Calculated properties

Within r2SCAN, TaRu3In2 (P4/mmm) is found to have a formation energy of -0.28 eV/atom.
GeS2 (P21/c) was studied in HSE06+D3(BJ), where its formation energy equals -0.50 eV/atom. In the lab, GeS2 (phase not stated) shows a formation enthalpy of -125.4 kJ/mol (298 K).
rhombohedral lithium azide (LiN3) (R-3m) was studied in WC, where its formation energy equals -0.31 eV/atom. When LiN3 (C2/m) is measured, the formation enthalpy is 2.6 kcal/mol (298 K).
tetragonal Ga3AsSb2 (P-4m2) was studied in PET-OMAD-S (machine-learned potential), where its formation energy equals -0.17 eV/atom.
monoclinic I2BrF (C2/m) was studied in r²SCAN+D3(BJ), where its formation energy equals -0.66 eV/atom.
monoclinic ordered GeBiTe1.5Se1.5 (Cm) was studied in MACE-MPA-0+D3(BJ) (machine-learned potential), where its formation energy equals -0.25 eV/atom.
Within LDA, tetragonal CoNi2In3 (P4/mmm) (remark: doubtful: it includes the strain energy of another functional's geometry) is found to have a formation energy of -0.07 eV/atom.
hexagonal HfZrSnN (P-6m2) was studied in MACE-MPA-0 (machine-learned potential), where its formation energy equals -1.10 eV/atom.